{"compound": "clean Si(100)-p(2×2) surface with asymmetric dimers", "system": "Cl atom (bonded to Si of the surface) of reacted ClF3 (split into Cl (on Si) and 3 × F (on Si)), adsorbate coverage of 0.85 per nm²", "method": "r2SCAN ΔSCF on r2SCAN+rVV10 geometries", "remark": "not checked against measurements; other products may be lower", "chlorine 2p3/2 core-electron binding energy shift (ΔCEBE) from Cl bonded to 3 F in gaseous ClF₃ [eV]": -8.82, "initial-state contribution to the chlorine 2p3/2 chemical shift from chlorine with 3 bonded fluorine neighbours in ClF₃ vapour [eV]": -6.07, "final-state effect on the Cl 2p3/2 core-electron binding energy shift from Cl bonded to 3 F in gaseous ClF₃ [eV]": -2.75}
{"compound": "hydroxylated (1̄11) surface of monoclinic HfO₂ with 2.3 terminal and 2.3 bridging OH groups per nm²", "system": "Cl atom (bonded to Si; accepting an H bond from O) of intact adsorbed SiCl4, adsorbate coverage of 0.76 per nm²", "method": "HSE06 ΔSCF on r2SCAN+rVV10 geometries", "remark": "not checked against measurements; at best metastable, as a reacted form is lower", "ΔBE(Cl 2p3/2) vs. Cl bonded to Si in SiCl₄(g) [eV]": -2.51}
{"compound": "clean CoSi₂(111) with the surface stacking sequence Si/Co/Si", "system": "Cl atom (in C2H6ClSi; bonded to Si) of reacted SiMe2Cl2 (split into C2H6ClSi (on Co) and Cl (on Co and Si)), adsorbate coverage of 0.91 per nm²", "method": "RPBE ΔSCF on r2SCAN+rVV10 geometries", "remark": "not checked against measurements; other products may be lower", "core-level Cl 2p3/2 binding-energy shift (relative to Cl bonded to Si in gaseous SiMe2Cl2, after adding the adsorbate-free surface's work function) [eV]": -2.39}
{"compound": "amorphous Al2O3 with 7.2 OH per nm²", "system": "Cl atom (bonded to Si; accepting an H bond from O) of intact adsorbed SiH2Cl2, coverage 0.90 per nm²", "method": "PBEsol ΔSCF on r2SCAN+rVV10 geometries", "remark": "not checked against measurements; one small patch, and a learned potential made the glass; the surface is metastable, as it has a lower form; a bond of the surface opens", "ΔBE(Cl 2p3/2) vs. Cl bonded to Si in SiH₂Cl₂(g) [eV]": -1.66}
{"compound": "bare wurtzite ZnO(10-10)", "system": "Cl atom (bonded to 2 Zn of the surface; one of 2 alike) of the adsorbed product of the step HfCl3* → HfCl2* + Cl* (earlier: HfCl4 dissociates at its bond to Cl), coverage 0.75 per nm²", "method": "r2SCAN ΔSCF on r2SCAN+rVV10 geometries", "remark": "not checked against measurements; the product may have lower forms", "ΔBE(Cl 2p3/2) vs. Cl bonded to Hf in HfCl₄(g) [eV]": -1.91, "Cl 2p3/2 XPS shift due to initial-state effects, relative to Hf-bound Cl in HfCl₄ vapor [eV]": -0.54, "final-state term of ΔBE(Cl 2p3/2) vs. gas-phase HfCl₄ (reference Cl bonded to Hf) [eV]": -1.37}
{"compound": "adsorbate-free Mo (110) facet", "system": "Cl atom (in BCl2; bonded to B, and to Mo of the surface) of the adsorbed product of the step BCl3 → BCl2* + Cl*, adsorbate coverage of 0.89 per nm²", "method": "r2SCAN ΔSCF on r2SCAN+rVV10 geometries", "remark": "not checked against measurements; the product may have lower forms", "Cl 2p3/2 binding energy shift relative to Cl bonded to B in gas-phase BCl₃ (work function of the adsorbate-free surface added) [eV]": -2.99, "Cl 2p3/2 BE shift, initial-state part (adsorbate-free surface WF added, reference: Cl bonded to B in gas-phase BCl₃) [eV]": 0.12, "electronic relaxation part of the work-function-corrected chlorine 2p3/2 XPS shift vs. Cl attached to B in BCl₃ vapour (Φ of the adsorbate-free surface added) [eV]": -3.11}
{"compound": "dried amorphous SiO2, with strained, exposed Si and 1.4 free OH per nm²", "system": "Cl atom (in Cl4MoO; bonded to Mo; accepting an H bond from O; one of 4 alike) of reacted MoOCl4 (inserted into a surface Si-O bond), coverage 0.69 per nm²", "method": "r2SCAN ΔSCF on r2SCAN+rVV10 geometries", "remark": "not checked against measurements; one small patch, and a learned potential made the glass; the surface is metastable, as it has a lower form; other products may be lower", "ΔBE(Cl 2p3/2) vs. Cl bonded to Mo in MoOCl₄(g) [eV]": -1.21, "Cl 2p3/2 XPS shift due to initial-state effects, relative to Mo-bound Cl in MoOCl₄ vapor [eV]": -0.47, "final-state term of ΔBE(Cl 2p3/2) vs. gas-phase MoOCl₄ (reference Cl bonded to Mo) [eV]": -0.74}
{"compound": "adsorbate-free Ir (111) facet", "system": "Cl atom (bonded to Mo, and to Ir of the surface; Cl-Mo 2.57 Å, Cl-surface Ir 2.38 Å; one of 2 alike) of intact adsorbed MoOCl4, adsorbate coverage of 0.98 per nm²", "method": "RPBE ΔSCF on r2SCAN+rVV10 geometries", "remark": "not checked against measurements; partly dissociated, with a bond stretched by over 18%; at best metastable, as a reacted form is lower", "Cl 2p3/2 binding energy shift relative to Cl bonded to Mo in gas-phase MoOCl₄ (work function of the adsorbate-free surface added) [eV]": -2.22}
{"compound": "bare TiN (100) substrate", "system": "Cl atom (bonded to Hf, and to Ti of the surface; one of 4 alike) of intact adsorbed HfCl4, adsorbate coverage of 0.86 per nm²", "method": "PBEsol ΔSCF on r2SCAN+rVV10 geometries", "remark": "not checked against measurements", "Cl 2p3/2 binding energy shift relative to Cl bonded to Hf in gas-phase HfCl₄ (work function of the adsorbate-free surface added) [eV]": -3.65}
{"compound": "Ru(0001), with a quarter layer of O in hcp hollows (2×2)", "system": "Cl atom (bonded to Si; one of 3 alike) of intact adsorbed Si2Cl6, coverage 0.99 per nm²", "method": "PBEsol ΔSCF on r2SCAN+rVV10 geometries", "remark": "not checked against measurements; at best metastable, as a reacted form is lower", "Cl 2p3/2 binding energy shift relative to Cl bonded to Si in gas-phase Si₂Cl₆ (work function of the adsorbate-free surface added) [eV]": -2.01}
{"compound": "β-Si₃N₄(0001) slab terminated by 6.0 NH₂ and 6.0 NH per square nanometer of surface", "system": "Cl atom (in ClHSi; bonded to Si; accepting 2 H bonds from N) of the adsorbed product of the step N-H* + N-SiHCl2* → (N)2SiHCl* + HCl (earlier: SiHCl3 binds at N-H and loses Cl as HCl), adsorbate coverage of 0.67 per nm²", "method": "PBEsol ΔSCF on r2SCAN+rVV10 geometries", "remark": "not checked against measurements; the product may have lower forms", "ΔBE(Cl 2p3/2) vs. Cl bonded to Si in SiHCl₃(g) [eV]": -3.15}
{"compound": "Si₀.₅Ge₀.₅(100) with all dimers as OH–Si–Ge–H, alternating in orientation along the row", "system": "Cl atom (in ClMoO2; bonded to Mo) of the adsorbed product of the step O-H* + MoO2Cl2 → O-MoO2Cl* + HCl, adsorbate coverage of 0.82 per nm²", "method": "r2SCAN ΔSCF on r2SCAN+rVV10 geometries", "remark": "not checked against measurements; one random arrangement of the alloy; the product may have lower forms; less sure, as electrons probably drifted into a level that the hole pulls down", "ΔBE(Cl 2p3/2) vs. Cl bonded to Mo in MoO₂Cl₂(g) [eV]": -2.28, "final-state term of ΔBE(Cl 2p3/2) vs. gas-phase MoO₂Cl₂ (reference Cl bonded to Mo) [eV]": -1.74}